Simulation summary

| Crystal | Symmetry | Case | Theory | Remark | Result |
|---|---|---|---|---|---|
| fifth transition state in the aqueous cleavage of the Si-O bond of SiF3-OSn(OH)3 (a cluster model of a silicate of Sn) by H3PO4 | - | 3 further explicit waters, etchant at 1 mol/L, associative path; at this point: Si-O breaks | ωB97M-V/SMD//B3LYP-D4 | - | Wiberg bond order (WBO) of the silicon–oxygen bond to the leaving group 0.17; partial charge on the central Si from IAO population analysis 1.98 e; IAO charge q(O) of the leaving atom -0.83 e |
| β-Si3N4(0001) with 6.0 NH2/nm² and 6.0 NH/nm² | - | band of the bend of CH bonded to two C and Ru (mixed with the C-C stretch of CH bonded to two C and Ru; the 3rd highest in wavenumber of 4 such; 3 modes per cell) at the reacting site after the step N-H* + Ru(EtCp)(dmpd) → N-Ru(EtCp)* + Hdmpd (dmpd = 2,4-dimethylpentadienyl), 1.5 nm² cell | DFT (PBEsol) | such values missed their lab check in r2SCAN+rVV10; the product may have lower forms | intensity-weighted mean harmonic frequency 991 cm^-1 |
| hydroxylated monoclinic ZrO2(-111), with 4.5 bridging OH per nm² | - | surface Zr atom (bonded to 6 O, and to As of the adsorbate; 1.6 Å below the adsorbate-free surface's top heavy atom) beside intact adsorbed AsH3, coverage 0.75 per nm² | r²SCAN ΔSCF on r²SCAN+rVV10 geometries | its lab check passed, but had no case like this; its calibration, in a metal, may not carry over; less sure for a transition metal in a compound | Zr 3d5/2 binding energy (referenced to the vacuum level of the adsorbate-free surface, calibrated to one measured line) 185.84 eV |
| ferroelectric orthorhombic HfO2 | - | fluorine–titanium complex (FO–TiHf), charge +2, spin 1/2, on the O site with 3 Hf at a mean 2.10 Å, about C1 symmetry, nucleus: F with 2 Hf at 2.10 to 2.22 Å and 1 Ti at 2.47 Å, part of the defect, 2.77 Å from the atom with the most spin | hybrid DFT (HSE06) | the electron may be partly the host's own | net spin within the atom's Voronoi cell -0.002 electrons |
| amorphous phase of In-Ga-Zn-O with 1:3:2 cation stoichiometry | - | O atom (of a hydroxyl; neighbours Ga at 1.88 Å (which has 5 O), In at 2.59 Å (6 O); H at 0.968 Å; 0.97 Å from the defect) at interstitial H (charge +1; as a hydroxyl; nearest metals Ga at 2.4 Å, Zn at 2.6 Å, In at 3.0 Å, Ga at 3.1 Å and Zn at 3.3 Å) | r²SCAN with half a core hole | such values missed their lab check; a learned potential made the glass | shift in the O K-edge absorption threshold with respect to the same atom without the defect 1.65 eV; ΔE_centroid (O K-edge XAS, relative to the same atom without the defect) 1.05 eV |
| diamond-cubic Ge | Fd-3m | S on Ge's site next to a vacancy of Ge, at the measured lattice, charge +1, spin 1/2, about Cs symmetry, nucleus: Ge with 4 Ge at 2.44 to 2.48 Å, 5.85 Å from the atom with the most spin, mean of 2 alike | DD-PBE0 on HSE06 geometries | probably depends on the cell's size; sensitive to the k-mesh; rough, as it's sensitive to the k-mesh; the isotropic part lacks core polarization | isotropic component of the germanium-73 hyperfine tensor -8.62 MHz; anisotropic ⁷³Ge hyperfine coupling constant b (A∥ = a + 2b) -2.11 MHz |
| Ni | No. 225 | manganese–vacancy pair moving on the nickel sublattice, path: the lowest for long-range travel | RPBE | a rival form or path lies close; this method missed its lab check | pressure derivative of the migration barrier, dE_m/dP 1.8 Å3; strain derivative of the migration barrier for biaxial strain in the (111) plane (tensile positive), minimum over orientations -32 meV/%; strain derivative of the migration barrier for biaxial strain in the (111) plane (tensile positive), maximum over orientations -26 meV/%; min. dE_m/dε over orientations (uniaxial stress ∥ [100], tensile ε > 0) -78 meV/%; maximum strain derivative of the migration barrier over orientations, uniaxial stress along [100] (tensile strain positive) 38 meV/% |
| amorphous In-Ga oxide (In:Ga = 1:5) | - | Ga atom (with a share of the trapped electrons; neighbours O at 1.92, 1.92 and 1.92 Å; H at 1.83 Å; nearest metal Ga at 2.45 Å; 1.28 Å from the defect) at an O vacancy holding one H (charge -1; as H on metal; the missing O was bonded to 1 In and 2 Ga; nearest metals Ga at 1.3 Å, Ga at 1.8 Å, In at 2.4 Å, Ga at 3.1 Å and Ga at 3.6 Å) | HSE06 on r²SCAN geometries | such values missed their lab check; a learned potential made the glass; the structure isn't a minimum in HSE06; it may ionize in a larger cell; metals trap two of the electrons, and in HSE06 such forms are almost never as stable as charge +1; the sign means little, as η is near 1 | ⁷¹Ga C_Q -14.6 MHz; EFG tensor asymmetry 0.91 |
| amorphous Ga-Zn-O with Ga:Zn = 5:1 | - | Ga atom (bonded to 4 O; 3.82 Å from the defect) at an O vacancy holding two H (charge 0; as two H on metals; the missing O was bonded to 3 Ga; nearest metals Ga at 1.7 Å, Ga at 1.9 Å, Ga at 2.3 Å, Ga at 3.3 Å and Ga at 3.4 Å) | DFT (r2SCAN) | not checked against measurements; a learned potential made the glass; with the core hole its sign may differ | Ga 1s XPS binding energy shift (initial-state approximation) referenced to the mean of all Ga sites in the defect-free film 0.26 eV; defect-induced initial-state shift in the Ga 1s binding energy of the same atom -0.01 eV |
| (110) surface of NiF2 | - | reaction Ni* + 2 F* + NH3(g) → Ni vacancy + NiF2(NH3)(g) at a top Ni atom (originally bonded to 5 F), 1.20 nm² cell | ωB97M-V//r²SCAN+rVV10 | not checked against measurements | overall reaction energy per atom removed 4.35 eV |
| gas-phase ligand exchange Nb((CH3)3CN)(N(CH3)2)3 + AlH(CH3)2 → NbH((CH3)3CN)(N(CH3)2)2 + Al(N(CH3)2)(CH3)2 | - | - | PBE0-D3(BJ)//ωB97X-D3(BJ) | not checked against measurements | enthalpy of reaction at 298 K -6.3 kJ/mol |
| ZB InP | - | indium-site ruthenium (RuIn), net spin 1 μB at charge 0 and 2 μB at charge -1 | DFT (r2SCAN) | one charge would lose its carrier to a band; from an extrapolated curve; such barriers missed their lab check, and real ones can be far lower | classical thermal barrier for hole capture from the 1D configuration-coordinate model, starting charge state -1 1.43 eV |
| AlN(0001) with 3/4 ML of F (1 ML = one per top-layer Al atom) | - | surface Al atom (bonded to 3 N, and to C of the adsorbate; 1.7 Å below the adsorbate-free surface's top heavy atom; Al-N 1.90 to 1.91 Å, Al-adsorbate C 2.08 Å) beside intact adsorbed GaMe3, coverage 1.00 per nm² | HSE06 ΔSCF on r²SCAN+rVV10 geometries | its lab check passed, but had no case like this; the slab has an unscreened polarization field; the slab's own field lowers the top's lines by roughly 0.55 eV against the substrate's; at best metastable, as a reacted form is lower; a bond of the surface opens | ΔEB(Al 2p3/2) relative to the substrate line -0.14 eV |
| uncoated beta-Ga2O3(010) | - | ordered monolayer of the alcohol C8H18O (R-OH → RO* + H*, R = octyl, H* on a surface anion), 1.46 molecules per nm², 1 per cell | rev-vdW-DF2 | not checked against measurements; the uncoated surface has a lower, rebuilt form; includes a rearrangement of the surface | energy of reaction per attached molecule starting from the unfunctionalised substrate and the gas (negative if downhill) -3.10 eV; grafting energy per unit area from the vapour onto the ungrafted surface (negative = favourable) -4.5 eV/nm² |
| Co impurity in a Σ7 [-111](321) symmetric tilt boundary of FCC Ir | - | substituting for Ir, 3.62 solute atoms per nm² | DFT (LDA) | - | μ(Co solute) 1.05 μ_B |
| zinc-blende GaP | No. 216 | native gallium interstitial (Ga_{i}), net spin 1 μB at charge +2 and 0 μB at charge +1, in a metastable form at charge +1 | HISS | such values missed their lab check | relaxation energy in charge state +2, from the equilibrium geometry of charge state +1 0.14 eV; Huang–Rhys S of the final charge state +2 after a vertical transition at the geometry of charge state +1 3.7; effective phonon energy at charge +2, +2/+1 configuration coordinate 35 meV; relaxation energy in charge state +1, from the equilibrium geometry of charge state +2 0.13 eV; Huang–Rhys S of the final charge state +1 after a vertical transition at the geometry of charge state +2 3.4; effective phonon energy at charge +1, +2/+1 configuration coordinate 35 meV |